DFT results

Compound & Space group & Case & Functional & Remark & Result \\
\hline
V2O3(SeO4)2 & C2/c & S dopant on an O site, site 8f at 0.1 0.11 0.62 & r2SCAN with HSE06 band edges & further charges may be stable & full width at half maximum of the emission band at room temperature for electron capture at charge +1 0.54 eV \\
ordered Mg0.5Zn0.5Se & Pmn21 & - & r2SCAN+rVV10 & - & energy above the hull (EAH) 27 meV/atom; cohesive energy of the solid 3.35 eV per atom; mass density 4.25 g/cm^3 \\
4H-SiC & - & Ge dopant on a Si site complexed with a P dopant on a Si site & r²SCAN & - & binding energy E_b for Ge(Si)^{0} + P(Si)^{+1} → (Ge(Si)–P(Si))^{+1} (positive = bound) 0.03 eV \\
LaTa3O9 & C2/m & interstitial La, in the growth that favours it most & r2SCAN with HSE06 band edges & further charges may be stable; Its formation energy is below zero at every Fermi level, so either the crystal takes up this defect in bulk, or a competing phase that would limit it isn't listed & formation energy at the VBM for charge state +3 -12.16 eV; formation energy at the VBM for charge state +2 -8.38 eV; formation energy at the VBM for charge state +1 -4.59 eV; formation energy at the VBM for charge state 0 -0.80 eV \\
Sc2CF2 & P-3m1 & C antisite on the F site & HSE & - & (+3/+2) charge transition level above the VBM 0.90 eV; (+3/+2) charge transition level below the CBM 0.96 eV; (+2/+1) charge transition level above the VBM 0.99 eV; (+2/+1) charge transition level below the CBM 0.87 eV \\
Sr2Ga2O5 & Pbca & - & r²SCAN & - & distance between the nearest gallium and oxygen atoms 1.82 Å; distance between the nearest strontium and oxygen atoms 2.47 Å \\
BaCuScTe2Se & Cmcm & - & r2SCAN+rVV10 with HSE06 band edges & - & p-type doping limit above the VBM -0.41 eV; depth of the n-type pinning level below E_C 0.27 eV \\
α-Al2O3 & R-3c & C on Al's site next to a vacancy of O & PBE0 & C_Al–v_O(-2) can rearrange into a lower defect; C_Al–v_O can rearrange into a lower defect; the host may rearrange around C_Al(-2) & binding energy E_b for C(Al)^{-2} + Va(O)^{0} → (C(Al)–Va(O))^{-2} (positive = bound) 2.14 eV \\
La2O3 & - & neutral vacant O site (on the site with bonds of La 2.37, La 2.37, La 2.37, La 2.45 Å), hexagonal, net charge 0 & HSE & this method missed its lab check & formation energy with the chemical potential set to half the energy of a free O2 molecule 6.66 eV \\
γ-Si3N4 & Fd-3m & C on N's site, in the growth that favours it most & r2SCAN with HSE06 band edges & - & formation energy ΔE_f with the Fermi level at the center of the bandgap 2.41 eV \\
CaPdBN (101) surface & P4/nmm & outermost layer Ca, subsurface Pd & r²SCAN & - & outward displacement of the outermost Ca atoms relative to the slab centre -0.38 Å \\
Gd3CuSiS7 (11-20) surface & P63 & outermost layer Gd, subsurface GdS, from the bulk band edges & HSE & - & IP 4.9 eV \\
Au2(SeO3)2(SeO4) & Cmc21 & interstitial Au & r2SCAN+rVV10 with HSE06 band edges & further charges may be stable & number of unpaired electrons (q = +2) 1; number of unpaired electrons (q = +1) 0.00 \\
Sr4HfO6 (11-20) surface & R-3c & outermost layer 2 Sr, subsurface 2 O & r²SCAN & - & onset of empty surface states below the bulk CB edge 0.96 eV; direction-averaged surface stress (tensile positive) 0.2 N/m \\
MgZr2F10 & C2/c & neutral vacant F site, site 8f at 0.09 0.22 0.06, F-rich & r²SCAN & - & defect formation energy 6.0 eV \\
scheelite-type CaMoO4 & I41/a & N on O's site & HSE & further charges may be stable & E_ZPL (electron capture, initial charge 0) 2.86 eV; relaxation energy for electron capture in charge state 0 1.17 eV; ⟨ħω⟩ (e⁻ capture, initial q = 0) 78 meV; lower limit on the Huang–Rhys factor for electron capture by a center of charge 0 15.0; classical electron capture barrier for charge state 0 0.61 eV; photoluminescence peak energy for radiative recombination of a conduction-band electron with the defect in charge state 0 1.69 eV \\
Cd2ZnS3 & Imm2 & Al dopant on a Zn site & r2SCAN with HSE06 band edges & - & (+1/0) charge transition level above the VBM 2.34 eV; (+1/0) charge transition level below the CBM 0.03 eV \\
BaRe2O8·H2O (010) surface & P-1 & outermost layer a half layer of O2H4, subsurface O & r²SCAN & - & energy of filled surface states above the top of the valence band 0.27 eV; onset of empty surface states below the bulk CB edge 0.20 eV; direction-averaged surface stress (tensile positive) 0.0 N/m \\
ordered Bi2Se0.5S2.5 (001) surface & C2/m & outermost layer a half layer of S, subsurface S and Bi & r2SCAN+rVV10 & - & E_surf 0.3 J m-2 \\
CdxMg1−xTe (x = 0.486) & F-43m & randomly substituted solid solution & r2SCAN+rVV10 & - & mixing enthalpy ΔH_mix 2.1 meV/atom; ΔH_mix/[x(1 − x)] 0.017 eV per shared site; mass density 4.76 g/cm^3; unit-cell volume increase over the Vegard value -0.1 % \\
AgIr(SO4)2 & C2/m & Ir antisite on the Ag site & r2SCAN with HSE06 band edges & further charges may be stable & (+2/+1) charge transition level above the VBM 0.28 eV; (+2/+1) charge transition level below the CBM 3.35 eV; (+1/0) charge transition level above the VBM 1.70 eV; (+1/0) charge transition level below the CBM 1.93 eV \\
La2ZnAl (001) surface & P4/mmm & outermost layer a half layer of Zn, subsurface La & r²SCAN & - & vacuum work function 3.7 eV \\
Y2ScN3 & P-3m1 & S dopant on a N site, site 2d at 1/3 2/3 0.85, in the growth that favours it most & r2SCAN with HSE06 band edges & further charges may be stable & formation energy ΔE_f with the Fermi level at the center of the bandgap 0.03 eV \\
AgCuZnSiTe4 & I-4 & (110) surface, ending in half a plane of AgCuTe2 over Te & r2SCAN+rVV10 & - & outward displacement of the outermost Te atoms relative to the slab centre 0.04 Å; outward displacement of the outermost Cu atoms relative to the slab centre -1.97 Å; outward displacement of the outermost Ag atoms relative to the slab centre -0.60 Å \\
Li2In2SiSe6 & Cc & Si antisite on the In site, site 4a at 0.02 0.4 0.31, in the growth that favours it most & r2SCAN+rVV10 with HSE06 band edges & further charges may be stable & formation energy ΔE_f with the Fermi level at the center of the bandgap 0.28 eV \\
Mg (110) surface & Im-3m & outermost layer Mg, subsurface Mg & r²SCAN & - & outward displacement of the outermost Mg atoms relative to the slab centre 0.05 Å \\
BiRhS & P213 & vacant S site, in the growth that favours it most & r2SCAN with HSE06 band edges & - & formation energy ΔE_f with the Fermi level at the center of the bandgap 1.69 eV \\
pyrochlore Yb2Ru2O7 (100) surface & - & outermost layer a half layer of Yb2Ru2, subsurface O & r²SCAN & - & m_loc of the uppermost Yb sites 0.62 μ_B; m_loc of the uppermost Ru sites 0.36 μ_B \\
CeNiGa6 (100) surface & P4/mmm & outermost layer 4 Ga, subsurface CeNiGa2 and, on the other side, outermost layer CeNiGa2, subsurface 4 Ga & r²SCAN & - & γ_avg 1.06 J m-2; directionally averaged mean tensile surface stress f 2.2 N/m \\
ordered Sc2Se0.5S2.5 & C2/m & vacant S site, site 4i at 0.34 0 0.67 & DD-RSH-CAM & further charges may be stable & (+2/+1) charge transition level above the VBM 1.21 eV; (+2/+1) charge transition level below the CBM 0.07 eV; (+1/0) charge transition level above the VBM 1.26 eV; (+1/0) charge transition level below the CBM 0.02 eV \\
Gd2Ni2In (001) surface & Cmmm & outermost layer a half layer of Gd, subsurface Ni2In & r²SCAN & - & vacuum work function 3.1 eV \\
BaTe & P63/mmc & interstitial Ba, in the growth that favours it most & r2SCAN+rVV10 with HSE06 band edges & - & formation energy at the VBM for charge state +2 -0.75 eV \\